First-principles data

formula & space group & case & method & remark & result \\
\hline
ordered WS$_{0.5}$Se$_{1.5}$ & C2/m & +3% biaxial strain parallel to (100) & MACE-MPA-0+D3(BJ) (machine-learned potential) & - & strain energy 26.31 meV/atom; average in-plane normal stress (+ tensile, − compressive) 6.739 GPa \\
NiCu & Cmmm & - & DFT (PBEsol) & - & ⟨v$_{F}$⟩ 3.344 10⁵ m/s; total-energy difference E − E_P4/mmm 17.14 meV/atom \\
ordered SrTi$_{0.5}$Zr$_{0.5}$O$_{3}$ & P4/mmm & - & SevenNet-0 (machine-learned potential) & - & mean atomic volume 13.6 Å³/atom \\
SnZn$_{3}$Se$_{4}$ & P4/mmm & - & DFT (PBE) & - & D$_{calc}$ 6.078 g/cm^3; average distance from each atom to its closest neighbor 2.656 Å; unit-cell edge length a 3.957 Å; unit-cell edge length c 11.01 Å; mean Se-site bond distance (CN = 6) 2.782 Å \\
ScInN2 & P4/mmm & +0.5% uniaxial strain along [110] & DFT (PBEsol) & - & lowest zone-center optical phonon frequency (negative if imaginary) 147.2 cm-1 \\
Ag$_{6}$ZnSn & Pmm2 & +1.2% biaxial strain parallel to (100) & AM05 & - & DOS near E$_{F}$ (about ±0.2 eV) 0.320 states/eV per atom \\
MgMnSe$_{2}$ & P$\bar{4}$m2 & - & TPSS & doubtful: it includes the strain energy of another functional's geometry & formation energy from the elements -0.91 eV/atom \\
PtSSe & P$\bar{3}$m1 & P$\bar{3}$m1 ordered phase, 12% dissimilar pairs & PBE+D3(BJ) & - & calculated energy gap 0.00 eV \\
LiMg2Pt & Fm-3m & +2% biaxial strain in the (111) plane, other dimensions held & TPSS & - & DOS near E$_{F}$ (about ±0.2 eV) 0.374 states/eV per atom; ⟨v$_{F}$⟩ 8.131 10⁵ m/s \\
β-silicon nitride & - & -2.4% biaxial (0001) strain at constant perpendicular cell length & DFT (PBEsol) & - & strain energy 23.37 meV/atom; average in-plane normal stress (+ tensile, − compressive) -15.55 GPa \\
ordered Ga$_{0.8}$Al$_{0.2}$P & R3m & - & DFT-LDA & - & calculated energy gap 1.39 eV \\
TlGaSeTe & P$\bar{6}$m2 & -0.75% uniaxial deformation along [1$\bar{1}$00] & PET-OMat-S+D3(BJ) (machine-learned potential) & - & mean atomic volume 29.6 Å³/atom \\
InGa$_{4}$AlP$_{6}$ & Cm & +1.5% biaxial strain parallel to (100) & DFT (PBE) & - & calculated energy gap 1.32 eV \\
ordered Al$_{0.5}$Ga$_{1.5}$O$_{3}$ & Cm & +2% biaxial strain parallel to (010) & GFN1-xTB (tight binding) & - & mean atomic volume 11.4 Å³/atom \\
Cd$_{2}$SnSe$_{2}$Te & P3m1 & under 3 GPa pressure & DFT (PBE) & - & unit-cell edge length a 4.158 Å; unit-cell edge length c 10.12 Å; D$_{calc}$ 6.898 g/cm^3; average distance from each atom to its closest neighbor 2.892 Å; minimum first-shell distance around Sn 2.962 Å; maximum first-shell Sn–neighbour separation r$_{max}$ 3.073 Å \\
gahnite (zinc aluminate) & - & -0.8% biaxial strain parallel to (001) & DFT (PBE) & doubtful: the differences between the cells may be largely numerical noise or rounding & hole effective mass (harmonic mean over directions) 0.890 m0 \\